DFT results

HSE06 gives a neutral vacancy on the Mo sublattice (V_Mo) (site 4 of 7) in Ti3Mo13 (Amm2, #38) (supercell of 32 atoms) a density of states within about 0.4 eV of the Fermi level of 0.615 states/eV per atom.
optB88-vdW gives AgCu4Al3 (P3m1) a density of states within about 0.4 eV of the Fermi level of 0.297 states/eV per atom.
BEEF-vdW gives a neutral vacancy on the Zn sublattice (V_Zn) in Zr2Cu2Zn (P4/mbm, #127) (supercell of 30 atoms) a density of states within about 0.4 eV of the Fermi level of 1.016 states/eV per atom.
optB88-vdW gives a Pb atom occupying a Pd lattice site (Pb_Pd) in PdAl2 (Fm-3m, #225) (1 of 16 replaced) (remark: doubtful) a density of states within about 0.4 eV of the Fermi level of 0.340 states/eV per atom.
r2SCAN+D3(BJ) predicts that NbMoS3Se (Cm, #8) has a density of states within about 0.4 eV of the Fermi level of 0.335 states/eV per atom, a spin polarisation near the Fermi level of 1.37 % and a largest spin moment on one atom of 0.271 μB.
MS-B86bl predicts that Al substituting for Ga (next to 3 P) in Ga3B2P3Sb2 (R3m) (16.7% Al) has a density of states within about 0.4 eV of the Fermi level of 0.124 states/eV per atom.
HSE06 gives a Ga atom occupying a Zn lattice site (Ga_Zn) in Ba2PtCuZn6 (R-3m, #166) (1 of 18 replaced) a density of states within about 0.4 eV of the Fermi level of 0.440 states/eV per atom.
HSEsol gives a Sn atom occupying a Mg lattice site (Sn_Mg) in MgZrRuRh (P4mm, #99) (1 of 8 replaced) a density of states within about 0.4 eV of the Fermi level of 0.300 states/eV per atom.
HSE06 predicts that D011 NiAl3 has a density of states within about 0.4 eV of the Fermi level of 0.230 states/eV per atom.
HSE06 predicts that the neutral O interstitial (O_i) in Pt9CuSn2 (P4/mmm, #123) (supercell of 24 atoms) has a density of states within about 0.4 eV of the Fermi level of 0.486 states/eV per atom.
r2SCAN+rVV10 predicts that a Pt atom occupying an Au lattice site (Pt_Au) in Mg4La2PdAu (Amm2, #38) (1 of 4 replaced) has a density of states within about 0.4 eV of the Fermi level of 0.554 states/eV per atom.
r2SCAN gives YPd2Zn5 (C2/m) a density of states within about 0.4 eV of the Fermi level of 0.392 states/eV per atom.
mBEEF predicts that Ta2Co3 (Fdd2, #43) has a density of states within about 0.4 eV of the Fermi level of 0.823 states/eV per atom.
r2SCAN predicts that a neutral vacancy on the Pt sublattice (V_Pt) (site 2 of 7) in Co3Pt13 (Amm2, #38) (supercell of 32 atoms) has a density of states within about 0.4 eV of the Fermi level of 0.992 states/eV per atom, a spin polarisation near the Fermi level of -28.98 %, a net spin moment of the cell of 21.53 μB and a largest spin moment on one atom of 2.368 μB.
PBEsol gives a Cd atom occupying an Ag lattice site (Cd_Ag) (site 1 of 2) in TiAg3Zn12 (P4/mmm, #123) (1 of 6 replaced) a density of states within about 0.4 eV of the Fermi level of 0.310 states/eV per atom.
r2SCAN predicts that a neutral vacancy on the As sublattice (V_As) in CsCuAs (C2/m, #12) (supercell of 36 atoms) has a density of states within about 0.4 eV of the Fermi level of 0.505 states/eV per atom.
PBEsol gives MnNiZn4Cd2 (P4/mmm, #123) a density of states within about 0.4 eV of the Fermi level of 0.409 states/eV per atom, a spin polarisation near the Fermi level of -16.22 %, a largest spin moment on one atom of 3.218 μB and an energy of mixing from MnNiZn6 and MnNiCd6 in the P4/mmm structure of 67.78 meV/atom.
PBEsol predicts that HfPd2Si2 (I4/mmm, #139) has a density of states within about 0.4 eV of the Fermi level of 0.470 states/eV per atom.
r2SCAN predicts that a Hf atom occupying a Zr lattice site (Hf_Zr) (8-fold site) in Zr5Pb3 (P6_3/mcm, #193) (dopant: Hf, 10%) has a density of states within about 0.4 eV of the Fermi level of 0.653 states/eV per atom.
SOGGA gives a neutral vacancy on the Al sublattice (V_Al) (14-fold site) in Ru2PtAl3 (Cmmm, #65) (supercell of 24 atoms) a density of states within about 0.4 eV of the Fermi level of 0.655 states/eV per atom.
rVV10 gives a P atom occupying a Sb lattice site (P_Sb) (3-fold site) in Sb2AsSe2 (C2/m, #12) (1 of 12 replaced) a density of states within about 0.4 eV of the Fermi level of 0.100 states/eV per atom.
r2SCAN+SOC predicts that CeCoGe3 (I4mm, #107) has a density of states within about 0.4 eV of the Fermi level of 1.636 states/eV per atom.
r2SCAN gives PdPtSn4 (P4/mmm) a density of states within about 0.4 eV of the Fermi level of 0.400 states/eV per atom and an energy of mixing from PtSn2 and PdSn2 in the Fm-3m structure of 4.307 meV/atom.
PBEsol predicts that a neutral vacancy on the vanadium sublattice (v_V) in VIrCoGa (F-43m, #216) (supercell of 32 atoms) has a density of states within about 0.4 eV of the Fermi level of 0.718 states/eV per atom, a spin polarisation near the Fermi level of 51.91 %, a net spin moment of the cell of 10.97 μB and a largest spin moment on one atom of 1.216 μB.